PBEsol predicts that Ca-substituted polar orthorhombic ZrO₂ with Ca on 3.12% of cation sites and 1.56% of the O sites vacant to compensate it ((111)-oriented film at +2% epitaxial strain, biaxial, one Zr₃₁CaO₆₃ special quasirandom structure, uniform switching in which polar layers become spacers and vice versa) (remark: not checked against measurements) has a switching barrier of 27.5 meV per formula unit, an energy of the reversed state relative to the start, with the dopants left in place of 11.7 meV per formula unit and a spontaneous polarization (half the charge switched along c) of 44.9 μC/cm².

r2SCAN+rVV10 predicts that wurtzite GaN doped with 16.7% Lu on the cation sites (film orientation (0001), biaxial strain +1%, one Ga₄₀Lu₈N₄₈ SQS, switching path: uniform, via layered hexagonal) (remark: not checked against measurements) has a switching barrier of 405.5 meV per formula unit, an energy of the reversed state relative to the start, with the dopants left in place of 1.1 meV per formula unit and a spontaneous polarization (half the charge switched along c) of 118.7 μC/cm².

HSE06 on r2SCAN+rVV10 geometries gives polar orthorhombic (Pca21) ZrO2 with Mg on 3.12% of the cation sites and compensating vacancies on 1.56% of the O sites ((111) film at -3% biaxial strain, one quasi-random Zr31MgO63 cell, uniform polarization reversal with the polar and spacer layers swapping roles) (remark: not checked against measurements) a switching barrier of 27.0 meV per formula unit.

r²SCAN gives polar o-ZrO₂ with 6.25% of the cations replaced by Ti (film orientation (111), biaxial strain +1%, one Zr₃₀Ti₂O₆₄ SQS, switching path: uniform, via tetragonal) (remark: not checked against measurements) a switching barrier of 36.1 meV per formula unit, an energy of the reversed state relative to the start, with the dopants left in place of 6.4 meV per formula unit and a spontaneous polarization (half the charge switched along c) of 45.6 μC/cm².